Calculated properties

Formula; Symmetry; Theory; Result
cubic Ni2CuSe4; Fd-3m, #227; r2SCAN meta-GGA; "site-projected magnetic moment of Cu -0.03 μ_B; site-projected magnetic moment of Ni 0.59 μ_B"
trigonal GaRbPH; P3m1, #156; HSE06 hybrid DFT; "calculated minimum direct energy gap 2.55 eV; calculated band gap including spin-orbit coupling 2.54 eV"
cubic Zn2PtMn; Fm-3m, #225; r2SCAN meta-GGA; "site-projected magnetic moment of Mn 3.91 μ_B; site-projected magnetic moment of Pt 0.10 μ_B; site-projected magnetic moment of Zn -0.04 μ_B"
monoclinic Al2Au5Ag5; C2/m, #12; r2SCAN meta-GGA; "partial DOS of Ag 4d states at EF per eV and Ag atom 0.046; partial DOS of Au 5d states at EF per eV and Au atom 0.076; partial DOS of Al 3p states at EF per eV and Al atom 0.39"
tetragonal Nb2CaLiO6F; I-4m2, #119; HSE06 hybrid DFT; calculated band gap 3.41 eV
triclinic InFe2I6Cl2; P1, #1; HSE06 hybrid DFT; "calculated minimum direct energy gap 1.45 eV; calculated band gap including spin-orbit coupling 1.13 eV"
NaTlCaCl6; P-31c; r²SCAN+rVV10; energy offset between the first and second valence bands 0.00 eV
monoclinic FrCl5; C2/m, #12; r²SCAN+rVV10; "3p-projected electron count per Cl site in the occupied bands 5.2; occupied Cl 3p band center relative to the valence band maximum -2.01 eV"
Mn5NiRh4; P4/mmm; r2SCAN meta-GGA; "real part ε1 of the complex permittivity for 633 nm light -6.4; imaginary part of the relative permittivity at 633 nm 19"
monoclinic Mg2Fr2Te3; C2/m, #12; r²SCAN+rVV10; "me* (DOS) 0.23 m_e; 300 K effective density of conduction-band states NC 2.7e+18 cm^-3; energy of the next conduction band above the lowest one 0.81 eV; hole effective mass 1.4 m_e; effective hole mass for density of states calculations 2.5 m_e; hole effective density of states (Nv) at room temperature 1e+20 cm^-3"
monoclinic AlZn5Au6; C2/m, #12; r2SCAN meta-GGA; "shear elastic modulus 24.3 GPa; modulus of elasticity 68.7 GPa; Poisson's coefficient ν 0.42; ρ_calc 13.6 g/cc; hydrostatic bulk modulus 135 GPa; universal elastic anisotropy index 5.8"
rhombohedral GaPt3Ca2; R-3m, #166; r2SCAN meta-GGA; "partial DOS of Ca 3d states at EF per eV and Ca atom 0.23; partial DOS of Pt 5d states at EF per eV and Pt atom 0.23; partial DOS of Ga 4s states at EF per eV and Ga atom 0.054; partial DOS of Ga 4p states at EF per eV and Ga atom 0.44"
orthorhombic Ag2TlAsS4; I222, #23; r2SCAN meta-GGA; "mean atoms-in-molecules (AIM) charge on Tl 0.67 e; mean atoms-in-molecules (AIM) charge on Ag 0.45 e; mean atoms-in-molecules (AIM) charge on As 1.18 e; mean atoms-in-molecules (AIM) charge on S -0.68 e"
monoclinic Al9Ni2; P2_1/c, #14; r2SCAN meta-GGA; "average Bader volume of Ni 29.7 Å3; average Bader volume of Al 11.6 Å3"
orthorhombic PuLiRbTe3; Cmcm, #63; r²SCAN+rVV10; volume 34.0 Å³/atom
In4GeSb2Po; I-42m; r²SCAN+rVV10; "partial DOS of In 5s states at EF per eV and In atom 0.00; partial DOS of In 5p states at EF per eV and In atom 0.001; partial DOS of Ge 4s states at EF per eV and Ge atom 0.00; partial DOS of Ge 4p states at EF per eV and Ge atom 0.003; partial DOS of Sb 5s states at EF per eV and Sb atom 0.00; partial DOS of Sb 5p states at EF per eV and Sb atom 0.003"
K8CaTe6; I-42m; r²SCAN+rVV10; "average Bader volume of K 22.6 Å3; average Bader volume of Ca 17.8 Å3; average Bader volume of Te 58.0 Å3"
tetragonal Sn2Au6Ba; P4/mmm, #123; r2SCAN meta-GGA; E_form -0.33 eV/atom
tetragonal Sn3Pt12Sc; P4/mmm, #123; r2SCAN meta-GGA; "lightness in the CIE L*a*b* color space 83; color coordinate a* -4; CIE 1976 b* coordinate 2; colour coordinate C* (CIELAB) 4"
monoclinic Rh2Na2GeO6; C2/m, #12; r2SCAN meta-GGA; "energy above the ground-state hull 0.0 meV per atom; cohesive energy of the solid 4.59 eV/atom; ρ_calc 5.56 g/cc"
tetragonal TiSc8; I4/mmm, #139; r2SCAN meta-GGA; volume 24.3 Å³/atom
La2Ni3Ga2; Cmcm; r2SCAN meta-GGA; "mean atoms-in-molecules (AIM) charge on La 1.34 e; mean atoms-in-molecules (AIM) charge on Ni -0.77 e; mean atoms-in-molecules (AIM) charge on Ga -0.18 e"
orthorhombic ordered Ge0.5Si0.5F3; Fmmm, #69; r²SCAN+rVV10; "2p-projected electron count per F site in the occupied bands 5.6; occupied F 2p band center relative to the valence band maximum -3.57 eV"
rhombohedral Bi8AuPt3; R-3, #148; r²SCAN+rVV10; (ρλ)_max (worst transport axis) 23.9 ×10⁻¹⁶ Ω m²